DFT results

Q: What does HSE06+MBD-FI (on r²SCAN+rVV10's structures) give for 2H-NbS2 (P63/mmc) (scheme: MBD-FI, parts: layers)?
A: The HSE06+MBD-FI exfoliation energy is 21.2 meV/Å^2.

Task: estimate the HSE06+MBD-FI result for ClCuTe$_{2}$ (Cmce) (scheme: MBD-FI, parts: layers).
Answer: HSE06+MBD-FI exfoliation energy 16.9 meV/Å^2